According to r2SCAN on r2SCAN+rVV10 geometries, a surface O atom (bonded to Cu, and to C and Al of the adsorbate; 1.1 Å above the adsorbate-free surface's top heavy atom) beside reacted AlMe2Cl (split into CH3AlCl (on Cu and O) and CH3O (with O from the slab, with no bond to the surface)) on pristine Cu2O (111) facet (adsorption density 0.81 nm⁻²) (remark: another termination may be more stable; the surface is metastable, as it has a lower form; other products may be lower) has a net Bader charge of the oxygen atom in the ground state of -1.32 e and a net Bader charge of the core-ionized oxygen atom, core-hole charge included of -0.79 e.

According to RPBE at r2SCAN's lattice, the N_C-Si_C associate in diamond (C) (defect charge -1, Cs point symmetry) has an average distance between the defect N atom and 2 neighboring C atoms of 1.381 angstrom and a silicon–nitrogen bond distance in the defect center of 1.625 angstrom.

At the PBEsol on HSE06 geometries level, an O vacancy with added N (charge +1; 7.0 Å into the amorphous In3GaZn2O8 from the interface; nearest its centre are N at 0.0 Å, O at 1.5 Å and In at 2.2 Å) in a stack of amorphous Al2O3 on an amorphous In3GaZn2O8 substrate (remark: atoms' shifts narrowly missed their lab check; one small model of the interface; includes a wider rearrangement of the stack) shows an initial-state shift in the 1s binding energy of one oxygen atom caused by the defect centered 3.1 Å away of 0.03 eV, an initial-state shift in the 2p binding energy of one zinc atom caused by the defect centered 3.1 Å away of 0.50 eV, an initial-state shift in the 3d binding energy of one indium atom caused by the defect centered 3.3 Å away of 0.11 eV, an initial-state shift in the 1s binding energy of one oxygen atom caused by the defect centered 3.3 Å away of 0.37 eV, an initial-state shift in the 2p binding energy of one zinc atom caused by the defect centered 3.3 Å away of 0.52 eV and an initial-state shift in the 3d binding energy of one indium atom caused by the defect centered 3.4 Å away of 0.07 eV.

At the rev-vdW-DF2 level, the step SiH4* + F* → SiH3* + HF* on the C54 TiSi2(131) surface terminated by Si/Ti (setting a < b < c) (remark: a lower path, on which other bonds change too, may exist) shows a stretched Si-H bond length in the TS geometry (bond breaking) of 2.18 angstrom, a H-F bond length in the transition state (forming bond) of 1.03 angstrom, an imaginary frequency of the transition state (magnitude, rigid slab) of 188 cm-1, a net Bader charge of the adsorbate at the transition state of -0.76 e and a ZPE correction to the forward barrier of -0.06 eV.

According to HSE06 on r2SCAN geometries, substitutional Cl on the Te site at the Zn-core 30° Shockley partial in ZnTe (zinc telluride) (F-43m, No. 216) (Burgers vector 1/6⟨112⟩, line along ⟨110⟩, glide plane (111), core structure: glide set, unreconstructed, one defect per 17.3 Å of line) (remark: the same calculation in r2SCAN missed its lab check in Si; includes the potential of a charged line, which depends on the cell) has a dislocation binding energy for a Fermi level 0.5 eV above the valence band maximum, positive if attractive of -0.11 eV and a dislocation binding energy for a Fermi level 1.39 eV above the valence band maximum, positive if attractive of 0.76 eV.

At the DFT-HSE06 level, the B_Ga-Sc_Ga associate in hexagonal GaN (charge +1, spin 1/2, about Cs symmetry, nucleus: Sc with 4 N at 2.05 to 2.16 Å, part of the defect, 3.17 Å from the atom with the most spin) (remark: not checked against measurements) shows a nuclear quadrupole coupling constant of ⁴⁵Sc of -11.4 MHz and a η of 0.04.

At the PBEsol ΔSCF on r2SCAN geometries level, the Be_Si-P_C associate in 4H-SiC (4H polytype, charge +1, on the Si site with 4 C at 1.89 to 1.90 Å and the C site with 4 Si at 1.89 Å, atom: Si with 3 C at 1.85 to 1.88 Å and 1 P at 2.19 Å, 2.2 Å from the defect) (remark: such values missed their lab check; the ground state's spin is unsure; the frozen core may make Si's shifts 10 to 20% too large; less sure, as charge may have moved towards the hole) shows a ΔEB(Si 2p) relative to the same site in the perfect lattice of 0.25 eV and a Si 2p core-level shift with respect to the site-averaged pristine bulk value of 0.27 eV.

According to LDA + Landauer transport, the Co-doped Σ9 (114)[1-10] symmetric tilt grain boundary in fcc Rh (on Rh sites, solute coverage 3.26 atoms/nm²) (remark: the same calculation in r2SCAN missed its lab check on pure metals' clean boundaries; the functionals differ widely on the added resistance; what a magnetic solute adds depends strongly on the functional; may not be converged) has a solute contribution to the specific grain boundary resistance of 0.031 fΩ m², an ASR (area-specific resistance) of 0.448 fΩ m², a 1 − T̄ (T̄ = mean electron transmission probability) of 51.4 % and a Landauer–Büttiker conductance per unit area of 1.147 ×10¹⁵ S/m².

According to PBEsol on HSE06 geometries, an As dangling bond (backed by two Ga and one In) with added F (charge -2; 1.7 Å into the In0.5Ga0.5As from the interface; nearest its centre are Ga at 1.5 Å, As at 1.6 Å and F at 1.6 Å) in a stack of In0.5Ga0.5As(110)–Al2O3 interface structure (remark: atoms' shifts narrowly missed their lab check; one small model of the interface; the alloy is an ordered stand-in; the passivant doesn't stay bonded at the defect; the defect has rebonded away from its first site) has an initial-state shift in the 1s binding energy of one oxygen atom caused by the defect centered 4.2 Å away of -0.58 eV, an initial-state shift in the 1s binding energy of one oxygen atom caused by the defect centered 4.5 Å away of -0.78 eV, an initial-state shift in the 3d binding energy of one arsenic atom caused by the defect centered 4.5 Å away of -0.45 eV, an initial-state shift in the 2p binding energy of one aluminum atom caused by the defect centered 4.6 Å away of -1.23 eV and an initial-state shift in the 1s binding energy of one oxygen atom caused by the defect centered 4.9 Å away of -0.69 eV.

At the ωB97M-V/SMD//B3LYP-D4 level, the aqueous cleavage of the Si-N bond of Si(OSiH3)(NH2)2-NHSiH3 (a cluster model of silicon oxynitride) by HO2⁻ (keeping its O-O bond) (3 added explicit waters, c(etchant) = 1 mol/L, along the associative path) (remark: this method missed its lab check; ωB97M-V's Si-N barriers are far below those from measured etch rates) shows an in vacuo electronic energy contribution to the free energy of activation at 25 °C of -69.9 kJ mol⁻¹, a continuum solvation component of the Gibbs free energy barrier at 25 °C of 39.6 kJ mol⁻¹, a zero-point component ΔE_ZPE of the Gibbs activation energy at 25 °C of 15.1 kJ mol⁻¹, a thermal enthalpy correction to ΔG‡ (excluding ZPE) at 25 °C of -5.0 kJ mol⁻¹ and a -TΔS term in the Gibbs free energy barrier at 25 °C of 65.3 kJ mol⁻¹.

At the r2SCAN ΔSCF level, an O atom (neighbours Zn at 2.06 Å (which has 5 O), In at 2.07 Å (5 O), In at 2.13 Å (5 O), In at 2.52 Å (4 O); 3.06 Å from the defect) at an O vacancy holding one H (charge -1; as H on metal; the missing O was bonded to 4 In; nearest metals In at 1.9 Å, In at 2.0 Å, In at 2.3 Å, In at 2.9 Å and Zn at 3.7 Å) in amorphous indium-zinc oxide (5:1 In:Zn) (remark: not checked against measurements; a learned potential made the glass; it may ionize in a larger cell; metals trap two of the electrons, and in HSE06 such forms are almost never as stable as charge +1; without the cell's charged background, about 0.2 eV higher per unit of positive charge) shows an O 1s XPS binding energy shift vs. the mean over O atoms in the defect-free film of -0.37 eV.

According to HSE06 + transition-state theory with r2SCAN prefactors, H interstitial in amorphous In-Si-Zn-O (In:Si:Zn = 3:1:2) (average over sites) (remark: a learned potential made the glass; not checked against measurements) has a common logarithm of the proton jump frequency in s⁻¹ from one O to another over the lowest barrier, charge state +1, at 100 °C of 4.9, a common logarithm of the proton jump frequency in s⁻¹ from one O to another over the lowest barrier, charge state +1, at 250 °C of 7.3 and a common logarithm of the proton jump frequency in s⁻¹ from one O to another over the lowest barrier, charge state +1, at 400 °C of 8.7.

According to r2SCAN ΔSCF on HSE06 geometries, an O atom (bonded to 1 Si at 1.58 Å and 1 Ga at 1.80 Å with an angle of 124°; 3.1 Å from the defect's centre; 1.4 Å into the amorphous SiO2 from the interface at the N face (000-1) of Al0.25Ga0.75N) at an N dangling bond (backed by two Ga and one Al) with O in place of the N (charge 0; 1.1 Å into the Al0.25Ga0.75N from the interface at the N face (000-1) of Al0.25Ga0.75N) in a stack of polar-oriented Al0.25Ga0.75N with SiO2 overlayers (remark: atoms' shifts narrowly missed their lab check; one small model of the interface) has an O 1s chemical shift relative to the same atom in the absence of the defect of -0.10 eV.

According to binary-encounter-Bethe (BEB) theory on G0W0 levels//ωB97X-D3(BJ), gaseous C2H5 (name: ethyl radical) (remark: this method missed its lab check) has a maximum total EI cross section of 6.14 Å².

According to ωB97M-V/SMD//B3LYP-D4, aqueous H2SO5 oxidation of the Si-C bond in a Si(OSiH3)2(OH)-CH3 cluster representing low-k SiCOH (nonconcerted oxidation, 3 additional explicit H₂O, 1 M preformed etchant complex) (remark: this method missed its lab check; the change with temperature is unreliable; B3LYP-D4 and ωB97M-V disagree, so the saddle may be misplaced; probably too high, as this functional overestimates saddles with a long O-O bond) has a Gibbs energy of activation at 80 °C taken as the largest increase from the reactants or any preceding minimum of 185.6 kJ mol⁻¹, a log₁₀(k_TST/s⁻¹) per bond (80 °C, [preassociated etchant] = 1 M) of -14.6, a Gibbs energy of activation at 130 °C taken as the largest increase from the reactants or any preceding minimum of 196.6 kJ mol⁻¹ and a log₁₀(k_TST/s⁻¹) per bond (130 °C, [preassociated etchant] = 1 M) of -12.5.

At the RPBE//rev-vdW-DF2 level, the reaction AlH3(N(CH3)3)* → AlH2(N(CH3)3)* + H* on Al-terminated Al3Ti(110) precovered with 10.0 Cl per nm² (cell cross-section 1.4 nm^2) (remark: the surface itself rearranges; an adsorbed state may be short-lived; it may split as it lands; the layer has a lower arrangement that the search missed; the layer rearranges into a higher form than its reference, and a lower one may exist; may include a further rebuilding of the surface; no saddle, and the path may rise further; the reactant is unbound in this method, so this means little) shows a ΔE_max of the proposed path vs. adsorbed reactant of 0.54 eV.